Simulation summary

At the LAK on r2SCAN geometries level, an H atom (of a hydroxyl; nearest O at 0.978 and 1.86 Å; its O has Ga at 1.92 Å (which has 3 O), Ga at 1.96 Å (5 O)) at interstitial H (charge -1; as a hydroxyl; nearest metals Ga at 2.5 Å, Ga at 2.5 Å, Ga at 2.8 Å, Ga at 2.9 Å and Ga at 3.1 Å) in Ga₂O₃ in the amorphous state (remark: such values missed their lab check, which had only other elements; a learned potential made the glass; metals trap two of the electrons) shows a quadrupole coupling C_Q of ²H of 0.250 MHz and a field-gradient asymmetry η of 0.05.
According to rev-vdW-DF2, the band of the Si-H stretch of SiH bonded to three C (the higher in wavenumber of 2 such; 2 modes per cell) beside the reacting site before the step SiH4(g) → SiH3* + H* (at two bonded surface atoms (bare Si and bare C)) on 4H-SiC(11-20) with adsorbed H covering the rest of the surface (A_cell = 1.1 nm²) (remark: not checked against measurements) has an infrared intensity (per cell, field normal to the surface) of 39 km/mol.